Calculated properties

When the yttrium selenide YSe2 (No. 14) is calculated with HSE06, the calculated E_gap is 0.54 eV.